- BST50 (R3m): r²SCAN (remark: doubtful: it includes the strain energy of another functional's geometry) energy of mixing from BaTiO3 and SrTiO3 in the R3m structure 8.528 meV/atom